Simulation summary

According to DFT-HSE06, Sc3SiC (space group Pm-3m) has a density of states within about 0.2 eV of the Fermi energy of 0.350 states/eV per atom.

At the DFT-r2SCAN level, Pb3C2Ge (space group No. 44) shows a density of states within about 0.2 eV of the Fermi energy of 0.161 states/eV per atom.

At the optB86b-vdW level, ordered PtIn0.2Al0.8 (space group No. 123) shows a density of states within about 0.2 eV of the Fermi energy of 0.306 states/eV per atom.

According to AM05, Ca2MgGa3 (space group No. 166) has a density of states within about 0.2 eV of the Fermi energy of 0.463 states/eV per atom.

According to DFT-PBEsol, Au3AsSe4 (space group No. 215) (on the lattice of Ag3AsSe4) has a density of states within about 0.2 eV of the Fermi energy of 0.557 states/eV per atom.

At the PBEsol+D3(BJ) level, BaHgBiH (space group No. 129) shows a density of states within about 0.2 eV of the Fermi energy of 0.184 states/eV per atom.

According to DFT (LDA), Co3Si (space group No. 194) (+2% biaxial strain in the (10-10) plane) has a density of states within about 0.2 eV of the Fermi energy of 1.166 states/eV per atom, an E(ε) − E(0) of 12.74 meV/atom and a mean in-plane normal stress in the tension-positive convention of 10.35 GPa.

According to DFT (LDA), Ta3TiCN3 (space group Pm) has a density of states within about 0.2 eV of the Fermi energy of 0.555 states/eV per atom.

At the DFT-PBEsol level, B2 CoFe shows a density of states within about 0.2 eV of the Fermi energy of 0.793 states/eV per atom, an average vF of 3.716 10⁵ m/s, a spin polarization P close to the Fermi level of -59.91 % and a maximum local spin moment of 2.775 μB. Measurements on CoFe (Pm-3m) find an ordered moment of 3 μB (B2, for Fe, ordered alloy, approximate value, polarised neutron diffraction).

At the DFT-r2SCAN level, Ti2Cu2C (space group No. 166) shows a density of states within about 0.2 eV of the Fermi energy of 0.552 states/eV per atom, a direction-averaged Drude plasma frequency of 2.895 eV, an ab-plane unscreened plasma frequency of 3.053 eV, a ħω_p,c of 2.549 eV, a direction-averaged resistivity scaling figure of merit (ρ0λ) of 17.33 10⁻¹⁶ Ω m² and a ρ0λ within the basal plane of 16.45 10⁻¹⁶ Ω m².

According to DFT-PBEsol, YZnGa (space group No. 186) (at 12 GPa) has a density of states within about 0.2 eV of the Fermi energy of 0.159 states/eV per atom.

According to DFT-r2SCAN, YNiLiSi2 (space group I-4m2) has a density of states within about 0.2 eV of the Fermi energy of 0.396 states/eV per atom.

At the DFT-r2SCAN level, Ta6RuCo (space group No. 200) shows a density of states within about 0.2 eV of the Fermi energy of 0.624 states/eV per atom.

At the DFT-r2SCAN level, WNbSiN (space group No. 25) shows a density of states within about 0.2 eV of the Fermi energy of 0.353 states/eV per atom, an average vF of 5.066 10⁵ m/s, a direction-averaged Drude plasma frequency of 4.619 eV and a direction-averaged resistivity scaling figure of merit (ρ0λ) of 15.08 10⁻¹⁶ Ω m².

According to MGGAC, Mn2IrB2 (space group No. 65) has a density of states within about 0.2 eV of the Fermi energy of 0.355 states/eV per atom, a spin polarization P close to the Fermi level of 40.96 % and a maximum local spin moment of 3.296 μB.

According to DFT-PBEsol, AuPt2 (space group P-3m1) has a density of states within about 0.2 eV of the Fermi energy of 1.188 states/eV per atom, an average vF of 4.147 10⁵ m/s, a Hill-averaged shear modulus GH of 52.91 GPa, a Hill Young's modulus EH of 148.2 GPa, a C11 of 360.6 GPa and a C12 of 204.4 GPa.

At the DFT (LDA) level, LaTi2InC (space group P4/mmm) (on the lattice of LaTi2AlC) shows a density of states within about 0.2 eV of the Fermi energy of 0.987 states/eV per atom, a spin polarization P close to the Fermi level of 2.17 % and a maximum local spin moment of 0.059 μB.

According to DFT-HSE06, InAl3BSb5 (space group No. 160) has a density of states within about 0.2 eV of the Fermi energy of 0.026 states/eV per atom.

At the DFT-r2SCAN level, NbPt2 (space group No. 71) (+0.8% biaxial strain in the (001) plane) shows a density of states within about 0.2 eV of the Fermi energy of 0.547 states/eV per atom, an average vF of 6.239 10⁵ m/s, an E(ε) − E(0) of 3.086 meV/atom and a mean in-plane normal stress in the tension-positive convention of 3.760 GPa.

According to DFT (LDA), V4CrNi (space group P4/mmm) has a density of states within about 0.2 eV of the Fermi energy of 1.204 states/eV per atom.

According to DFT (LDA), HfMoS2Te2 (space group No. 156) has a density of states within about 0.2 eV of the Fermi energy of 0.445 states/eV per atom.

At the DFT-PBEsol level, MgSn5 (space group No. 189) (+2.25% uniaxial strain along [0001], other dimensions held) shows a density of states within about 0.2 eV of the Fermi energy of 0.505 states/eV per atom and a uniaxial stress σ (positive in tension) of 1.793 GPa.

According to SCAN+rVV10, ZrV2 (space group I4/mmm) has a density of states within about 0.2 eV of the Fermi energy of 1.220 states/eV per atom and an average vF of 2.795 10⁵ m/s.

At the DFT-PBEsol level, ordered HfTa0.5Nb0.5N2 (space group No. 156) shows a density of states within about 0.2 eV of the Fermi energy of 0.300 states/eV per atom, a Hill-averaged shear modulus GH of 171.4 GPa, a Hill Young's modulus EH of 434.7 GPa, a C11 of 563.5 GPa, a C12 of 175.7 GPa and a C13 of 190.1 GPa.